formula	space group	functional	atomic volume [Å³/atom]
VI3	P42/m, tetragonal	r²SCAN+U+rVV10	37